DFT results

[rVV10] Pt2HfS2Se4 (P3m1, trigonal), neutral missing S atom (next to 3 Hf), 36-atom supercell, referenced to the pure elements: energy of formation = 4.37 eV
[MS0] Na3WO4Cl (P4/nmm), S substituting for O, 1 in 16 (remark: doubtful: it includes the strain energy of another functional's geometry): ΔE_sub = 2.80 eV
[PBEsol] InAg2Au (P-3m1, trigonal), neutral missing Au atom, 36-atom supercell, referenced to the pure elements: energy of formation = 0.98 eV
[PBEsol] Nb2TaZr3N6 (P3m1, trigonal), Sb replacing Nb (site 2 of 2), site fraction 1/8: electronic DOS in a window of about ±0.4 eV centered on the Fermi energy = 0.334 states/eV per atom